First-principles data

An O atom (neighbours Ga at 1.88 Å (which has 4 O), Ga at 1.91 Å (4 O), Zn at 2.06 Å (4 O), Zn at 2.40 Å (4 O); 2.29 Å from the defect) at an O vacancy (charge 0; the missing O was bonded to 1 In, 1 Ga and 1 Zn; nearest metals Zn at 2.2 Å, In at 2.2 Å, Ga at 2.6 Å, Zn at 3.2 Å and Zn at 3.3 Å) in low-density amorphous InGaZnO4 (5.53 g/cm³) (spectrum broadened by 1 eV, photon energies calibrated using the experimental ZnO peak) was studied in r2SCAN with a full core hole (remark: not checked against measurements; a learned potential made the glass; it may ionize in a larger cell), where its peak cross-section of the O K-edge absorption (1st of 2 peaks) equals 1.54 Mb and its peak cross-section of the O K-edge absorption (2nd of 2 peaks) equals 0.39 Mb.